Computed values

| crystal | space group | case | theory | remark | result |
|---|---|---|---|---|---|
| bixbyite In2O3 | - | N replacing O (N_O), overall spin moment 0 μB when the defect charge is +5, 1 μB when it is +4 | DD-r2SCAN | it has rearranged away from the named sites; an unsure charge correction; the same atoms are lower as another defect; such barriers missed their lab check, and real ones can be far lower | activation barrier for capture of an electron at charge +5, Marcus model 0.42 eV |
| beta-Ga2O3 | #12 | Ca-Si pair (Ca_Ga–Si_Ga), charge 0, at a 6-fold site of Ga and a 4-fold site of Ga, C1 symmetry, local vibrational mode: the highest of 4, mainly a stretch of O-Si | RPBE at r2SCAN's lattice | its lab check passed, but had no case like this | harmonic wavenumber ν̃ 967 cm^-1 |